First-principles data

BaCdBiBr in P4/nmm was studied in DFT (r2SCAN), where its lowest optical phonon at the zone centre (negative if imaginary) equals 24.91 cm⁻¹.

Within SevenNet-0 (machine-learned potential), Mg$_2$ZrMoN$_4$ in P2/m is found to have a lowest optical phonon at the zone centre (negative if imaginary) of 101.5 cm⁻¹.